DFT results

crystal  space group  system  method  remark  result
orthorhombic PdGe₂  #64  +4.5% uniaxial strain along [001]  DFT-HSE06  -  density of states N(E) averaged over approximately EF ± 0.4 eV 0.311 states/eV per atom; elastic strain energy 13.59 meV atom⁻¹; uniaxial stress (tension positive) 5.347 GPa
triclinic Zr₃SnSe₆Te₂  #1  at 3 GPa  rev-vdW-DF2  -  density of states N(E) averaged over approximately EF ± 0.4 eV 0.297 states/eV per atom
tetragonal Ga₇N₅P₂  #119  +2% uniaxial strain along [001]  mBEEF  -  density of states N(E) averaged over approximately EF ± 0.4 eV 0.064 states/eV per atom
orthorhombic Co₃Ru₃Al₅Ge  #35  -  rSCAN  -  density of states N(E) averaged over approximately EF ± 0.4 eV 0.448 states/eV per atom
trigonal Tc₃Si₂Te₆  #163  -  MS0  doubtful: a missing or small moment may come from starting with too little spin, or none  density of states N(E) averaged over approximately EF ± 0.4 eV 0.432 states/eV per atom
GeSi3C3Sn  P3m1  -3% uniaxial strain along [0001]  r²SCAN+rVV10  -  density of states N(E) averaged over approximately EF ± 0.4 eV 0.099 states/eV per atom
CuRh2Te4  Fd-3m  -  DFT-r2SCAN  -  density of states N(E) averaged over approximately EF ± 0.4 eV 0.364 states/eV per atom
tetragonal TiAu₄Zn₃  #141  -  DFT-r2SCAN  -  density of states N(E) averaged over approximately EF ± 0.4 eV 0.511 states/eV per atom
tetragonal HfCo₄Ge₆  #121  -0.5% uniaxial strain along [110]  DFT-PBEsol  -  density of states N(E) averaged over approximately EF ± 0.4 eV 0.525 states/eV per atom; elastic strain energy 0.125 meV atom⁻¹; uniaxial stress (tension positive) -0.478 GPa
orthorhombic NbPdSi  #62  -  HSEsol+SOC  -  density of states N(E) averaged over approximately EF ± 0.4 eV 0.428 states/eV per atom
Zn3N2  C2/m  -  EV93  -  density of states N(E) averaged over approximately EF ± 0.4 eV 0.035 states/eV per atom
trigonal SnAg₃Au₃In₅  #156  -  WC  doubtful  density of states N(E) averaged over approximately EF ± 0.4 eV 0.417 states/eV per atom